First-principles data

| formula | space group | functional | remark | ratio of the best direction's lattice thermal conductivity to the worst's at 300 K by the Boltzmann equation in r2SCAN | lattice thermal conductivity in its worst direction at 300 K by the Boltzmann equation in r2SCAN [W/(m K)] | mean lattice thermal conductivity at 300 K by the Boltzmann equation in r2SCAN [W/(m K)] |
|---|---|---|---|---|---|---|
| Ba2GeSe | Cmcm, no. 63 | Boltzmann equation in r2SCAN | without scattering by electrons; metallic, and in good metals electrons carry most of the heat; the lattice part leaves out scattering by electrons, so may be too high | 3.07 | 1.29 | 3.04 |